Simulation summary

Crystal	Symmetry	System	Functional	Remark	Result
a-InGaZnO (In:Ga:Zn = 1:4:1)	-	O atom (neighbours Ga at 1.83 Å (which has 4 O), Ga at 1.89 Å (4 O), Ga at 1.92 Å (4 O); 2.22 Å from the defect) at an O vacancy (charge +2; the missing O was bonded to 3 Ga; nearest metals Ga at 2.0 Å, Ga at 2.1 Å, Ga at 2.2 Å, Ga at 2.9 Å and Ga at 3.5 Å), 1 eV broadening applied, energy calibrant: measured ZnO peak	r2SCAN with a full core hole	not checked against measurements; a learned potential made the glass; includes a lasting rearrangement of the glass	O K-edge XANES peak height (absolute cross section, peak 1 of 3) 1.41 Mb; σ$_{peak}$ (O K-edge, 2nd of 3 peaks) 0.85 Mb; photoabsorption cross-section σ at the 3rd of 3 O K-edge peaks 0.49 Mb
corundum (aluminum(III) oxide)	-	beryllium replacing aluminum, charge +2, C3 symmetry, local vibrational mode: the only one, 2-fold degenerate	HSE06 at r2SCAN's lattice	its lab check passed, but had no case like this; the ground state's spin is unsure; may lie within the host's longitudinal optical band	ν$_{harm}$ 934 1/cm
gaseous InF(OH)	-	name: fluoro(hydroxo)indium	binary-encounter-Bethe (BEB) theory on G0W0 levels//ωB97X-D3(BJ)	not checked against measurements	total electron-impact ionization cross section at 10 eV 0.0434 Å²; total electron-impact ionization cross section at 12 eV 0.208 Å²; total electron-impact ionization cross section at 15 eV 0.872 Å²; total electron-impact ionization cross section at 20 eV 2.27 Å²; total electron-impact ionization cross section at 30 eV 4.31 Å²; total electron-impact ionization cross section at 50 eV 6.55 Å²
H-covered 4H-SiC(0001) with one adatom bound to each topmost Si	-	etch step (*C)3Si• + COF2(g) → (*C)3SiF + COF(g) (the dangling bond taking F from COF2), cell area 0.98 nm²	r2SCAN+rVV10	on the hexagonally stacked one of this polytype's two terraces	Si–F distance of the newly created bond at the product geometry 1.61 Å
cubic yttrium sesquioxide	-	aluminum replacing yttrium complexed with hafnium replacing yttrium, charge 0, spin 1/2, on the Y site with 6 O at a mean 2.28 Å and the Y site with 6 O at a mean 2.28 Å, about C1 symmetry, nucleus: O with 1 Hf at 2.08 Å and 3 Y at 2.27 to 2.33 Å, 4.16 Å from the atom with the most spin	HSE06	-	¹⁷O HFC principal value A$_{ii}$ (lowest in magnitude) -11.9 MHz; ¹⁷O A-tensor eigenvalue of intermediate magnitude -12.1 MHz; ¹⁷O A-tensor eigenvalue of largest magnitude -19.2 MHz; core-polarisation term of the isotropic ¹⁷O HFCC 1.33 MHz
Si-Si bond oxidation of Si(OH)$_{3}$-Si(OH)$_{3}$ (silicon cluster model) by H$_{2}$O$_{2}$ in aqueous solution	-	stepwise oxidative pathway, 1 M etchant, 3 added explicit waters	ωB97M-V/SMD//B3LYP-D4	this method missed its lab check	free energy of activation ΔG$_{act}$ (25 °C, max. rise from reactants or any prior minimum) 88.0 kJ mol⁻¹; per-bond log10 TST rate (rate in s⁻¹) for 1 M etchant at T = 25 °C -2.6; Eyring log(k$_{2}$/M⁻¹ s⁻¹) per bond at 25 °C and infinite dilution -2.6
reaction Ru(acac)2(CO)$_{2}$* → Ru(acac)(CO)$_{2}$* + acac* on Ru(10$\bar{1}$5) precovered with 10.6 B per nm²	-	1.69 nm² cell, acac: acetylacetonate	r2SCAN+rVV10//rev-vdW-DF2	the same calculation in rev-vdW-DF2 missed its lab check on clean surfaces' barriers; the barrier may be too high, as the path starts above the reactants' lowest state; the surface itself rearranges; the search may have missed a lower arrangement of the layer; the clean surface was searched harder than the layer; DFT didn't follow the whole path; it binds differently on the clean surface; the clean surface's value is doubtful	transition-state destabilisation relative to the clean surface, both energies referenced to the gas (positive = less stable) 1.40 eV
free-standing β-Ga$_{2}$O$_{3}$ (100) slab (C2/m phase) with 6 cation layers	-	indexed on a 12.2 × 3.0 × 5.8 Å cell, 2×1 cell, bare, doped with 1 Sn for Ga and 1 N for O per 35 Å² cell, dopants in the second cation layer	LDA on r2SCAN+rVV10 geometries	not checked against measurements	solution energy (taking up rutile SnO2 and NH3 and giving off β-Ga2O3 and H2O) 1.694 eV per Sn; change in vacuum-level offset upon doping (face nearer the dopants minus far face) -0.20 eV
diamond (carbon)	-	substitutional nitrogen atom, overall spin moment 0 μB when the defect charge is +1, 1 μB when it is 0	r²SCAN	-	ΔQ (+1/0) 1.40 amu^½ Å; maximum ionic displacement between the +1 and 0 charge states 0.24 Å
sublimation 1/2 Cd2(C12H28NP2Se2)2(Me)2(s) → CdC13H31NP2Se2(g) (C12H28NP2Se2 has SMILES CC(C)P(=[Se])(N=P([Se-])(C(C)C)C(C)C)C(C)C)	-	crystalline molecular solid, P$\bar{1}$ symmetry, primitive-cell Z = 1	rev-vdW-DF2	this method missed its lab check on differences between like compounds	zero-point energy change on sublimation -3.0 kJ mol⁻¹
added sulfur atom in amorphous Ta$_{4}$N$_{5}$	-	1 cell, minimum-energy site, neighbor distances d(Ta) = 2.38, 2.46, 2.53, 2.90 Å, excl. ZPE	r²SCAN	not checked against measurements; a most stable site has a host atom moved to another place, and a lower one may have been missed; a learned potential made the glass	solution energy per atom at the most stable site relative to triplet S$_{2}$ gas -1.46 eV
RuSi	Pm-3m	I trapped at a vacancy of Si, I next to 8 Ru and 6 Si, including the vacancy's formation, I taken from HI with release of H2, removed Si referred to the pure element	PBEsol on rescaled r2SCAN geometries	not checked against measurements	solution energy without ZPE correction 5.74 eV; zero-point-corrected dissolution energy (zero-point term from r²SCAN) 5.76 eV
GB diffusion of Re in the Σ5 (310)[001] symmetric tilt GB of fcc Ir	-	-	PBEsol	the same calculation in r2SCAN missed its lab check; may depend on the cell's width	rhenium interstitial or interstitialcy migration barrier in the [1$\bar{3}$0] direction 0.91 eV
a-InGaZnO (In:Ga:Zn = 3:1:2)	-	O atom (bonded to 1 In, 1 Ga and 1 Zn; to 2 In, 1 Ga and 1 Zn without the defect; 3.42 Å from the defect) at an O vacancy with one H 2.1 Å away (charge -1; as H on metal; the missing O was bonded to 3 In; the metals nearest to the vacant site are In at 1.8 Å, In at 2.1 Å, In at 2.5 Å, In at 3.7 Å and In at 3.7 Å)	LAK on r2SCAN geometries	such values missed their lab check; a learned potential made the glass; the structure isn't a minimum in HSE06; it may ionize in a larger cell; metals trap two of the electrons, and in HSE06 such forms are almost never as stable as charge +1; the sign means little, as η is near 1	electric quadrupole coupling constant C_Q of the O-17 nucleus -4.14 MHz
amorphous In-Zn mixed oxide with a molar In-to-Zn ratio of 2:1	-	O atom (neighbours In at 2.04 Å (which has 4 O), In at 2.11 Å (6 O), In at 2.20 Å (5 O); 2.5 Å from the defect) at interstitial H (charge -1; as H on metal; nearest metals In at 1.8 Å, In at 1.8 Å, In at 3.2 Å, In at 3.5 Å and In at 3.6 Å)	r²SCAN	such values missed their lab check; a learned potential made the glass; usually not the lowest form at this charge; includes a lasting rearrangement of the glass	electric quadrupole coupling constant C_Q of the O-17 nucleus 5.62 MHz; quadrupolar asymmetry 0.74
Ru$_{2}$Si	Pnma, no. 62	off-center N_Si	RPBE + defect scattering theory	not checked against measurements	isotropic average of the dilute-limit defect resistivity per at.% 28.1 μΩ cm per at.%
dinickel silicide	Pnma, no. 62	vacancies created by randomly removing Si atoms, 36% Si-site defects, equivalent to 12.0 in every 100 lattice sites, spins initialized ferromagnetically, lattice vibrations neglected, direction-averaged	PBEsol + Kubo-Greenwood	the lattice partly rebuilt itself on relaxing; not fully relaxed	residual electrical resistivity of the up-spin subband alone (initial moments taken as spin up) 210 μΩ·cm; spin-resolved residual resistivity for spin opposite to the starting magnetization 210 μΩ·cm
monoclinic hafnium(IV) oxide	-	lutetium replacing hafnium complexed with lutetium replacing hafnium, overall spin moment 1 μB when the defect charge is +1, 0 μB when it is 0	HSE06 + one-dimensional multiphonon theory	the host also self-traps holes; from an extrapolated curve; such values missed their lab check badly, and real capture can be far faster	hole-capture cross section of the 0 charge state at 150 K, direct multiphonon process 2.7e-15 cm²
pristine TiN(100)	-	C atom (in CH3AlCl; bonded to 3 H and Al) of the adsorbed product of the step AlMe2Cl → AlMeCl* + Me*, at a coverage of 0.86/nm²	PBEsol ΔSCF on r2SCAN+rVV10 geometries	its lab check passed, but had no case like this; the program warned about the relaxation's electronic state; the product may have lower forms	C 1s core-level binding energy (CLBE, Fermi-level reference, aligned to one measured peak) 284.22 eV
SiMe3Cl adsorbed on fluorinated rutile GeO2(110), with 5.6 terminal F and 5.6 bridging F per nm²	-	undissociated, 0.93 molecules/nm²	HSE06-D3//r2SCAN+rVV10	not checked against measurements; depends on the slab's thickness	adsorption energy E$_{ads}$ (negative = exothermic) -0.47 eV
α-cristobalite SiO$_{2}$ (101) with silanol number α$_{OH}$ = 4.9 nm⁻² (single silanols)	-	S atom (in a molecule with no bond to the surface; bonded to 2 C; accepting an H bond from O) of intact adsorbed Et2S, at a coverage of 0.61/nm²	HSE06 ΔSCF on r2SCAN+rVV10 geometries	its lab check passed, but had no case like this	S 2p3/2 binding energy (referenced to the vacuum level of the adsorbate-free surface, calibrated to one measured line) 168.55 eV
amorphous Ga-Zn mixed oxide with a molar Ga-to-Zn ratio of 1:5	-	O atom (bonded to 4 Zn at 1.96 to 2.02 Å), sample 7, generated by quenching, no defect introduced	LAK on r2SCAN geometries	such values missed their lab check; a learned potential made the glass	electric quadrupole coupling constant C_Q of the O-17 nucleus -2.37 MHz
monoclinic (P21/c) HfO2 with Mg on 6.25% of the cation sites and Mo on 6.25% of the cation sites	-	stress-free, one quasi-random Hf28Mg2Mo2O64 cell	PBEsol	not checked against measurements	ε$_{∞}$ (mean) 5.22
β-Si3N4(0001) with 6.0 NH2 and 6.0 NH per nm²	-	band of the symmetric C-H stretch of CH3 bonded to C (2 modes per cell) at the reacting site after the step Ru(dmbd)(CO)3 → Ru(dmbd)(CO)2* + CO (dmbd = 2,3-dimethylbutadiene), 1.5 nm² cell	r2SCAN+rVV10	such values missed their lab check in r2SCAN+rVV10; the product may have lower forms	harmonic frequency ω of the band's lowest-frequency mode 2999 1/cm; ω$_{harm}$ (highest mode of the band) 3004 1/cm
gas-phase dissociation CoCp(vtms) → Co(vtms) + Cp	-	vtms: vinyltrimethylsilane	B2GP-PLYP-D3(BJ)//ωB97X-D3(BJ)	not checked against measurements; spin-contaminated; a ground state's spin is unsure	bond dissociation energy at 0 K 4.28 eV
amorphous InGaZnO4 of low density (5.24 g/cm³)	-	O atom (neighbours Ga at 1.85 Å (which has 4 O), Ga at 1.86 Å (4 O), In at 2.14 Å (5 O)), defect-free, quenched sample 7, 1 eV broadening, energy scale calibrated to ZnO's measured peak	LAK with a full core hole on r2SCAN geometries	not checked against measurements; a learned potential made the glass	O K-edge XANES peak height (absolute cross section, peak 1 of 3) 1.01 Mb; σ$_{peak}$ (O K-edge, 2nd of 3 peaks) 0.72 Mb; photoabsorption cross-section σ at the 3rd of 3 O K-edge peaks 0.54 Mb
amorphous In-Zn oxide (In:Zn = 5:1)	-	O atom (bonded to 3 In; 3.06 Å from the defect) at interstitial H (charge +1; as a hydroxyl; nearest metals Zn at 2.4 Å, In at 2.6 Å, In at 2.7 Å, In at 2.8 Å and Zn at 2.8 Å)	HSE06 on r2SCAN geometries	such values missed their lab check; a learned potential made the glass; the sign means little, as η is near 1	electric quadrupole coupling constant C_Q of the O-17 nucleus 3.19 MHz
slab of Al$_{0.25}$Ga$_{0.75}$N with Si$_{3}$N$_{4}$-covered polar faces	-	Ga atom (bonded to 3 N at 1.99 to 2.03 Å and 1 Si at 2.53 Å; 0.0 Å from the defect's centre; 0.5 Å into the Al0.25Ga0.75N from the interface at the metal face (0001) of Al0.25Ga0.75N) at a Ga dangling bond (backed by three N) (charge -1; 0.5 Å into the Al0.25Ga0.75N from the interface at the metal face (0001) of Al0.25Ga0.75N) in a stack	HSE06 ΔSCF	atoms' shifts narrowly missed their lab check; one small model of the interface; the defect has rebonded away from its first site	Ga 2p CLS vs. the mean BE in the defect-free Al$_{0.25}$Ga$_{0.75}$N interior -0.51 eV
HF on Al/Rh-terminated RhAl(110) in the presence of preadsorbed fluorine (9.9 × 10¹⁴ atoms/cm²)	-	supercell area of 1.01 nm²	rev-vdW-DF2	the surface itself rearranges; the layer rearranges into a lower form than its reference; the layer has a lower arrangement that the search missed; the search may have missed a lower arrangement of the layer; may include a further rebuilding of the surface	minimum adsorbate–surface F–Al distance 1.92 Å; fluorine–hydrogen bond length in the adsorbate 1.05 Å
transition state of the gas-phase ligand exchange Ta(N(CH3)2)5 + Si2H6 → TaH(N(CH3)2)4 + CH3N(CH3)SiH2SiH3	-	singlet PES	ωB97X-D3(BJ)	-	imaginary frequency ν‡ (absolute value) 91 1/cm; d(Ta–Si) of the additional bond between the reactants 3.03 Å; Mayer bond order of the additional Ta–Si bond between the two reactants 0.18; sum of Hirshfeld atomic charges Σq over the fragment from reactant 1 0.20 e
Si2N2O	Cmc21	Al on Si's site next to B on Si's site, charge 0, spin 1, about C1 symmetry	HSE06	-	total spin population on the Al atoms 0.00 electrons; total spin population on the B atoms -0.02 electrons; total spin population on the N atoms 1.87 electrons; total spin population on the O atoms 0.15 electrons; total spin population on the Si atoms 0.00 electrons
the reaction SiCH3* + H* → CH4* + Si* on Si-terminated HfSi(210) (axes b < c < a)	-	-	rev-vdW-DF2	not checked against measurements	reaction energy E$_{rxn}$, non-interacting separate adsorbates -0.37 eV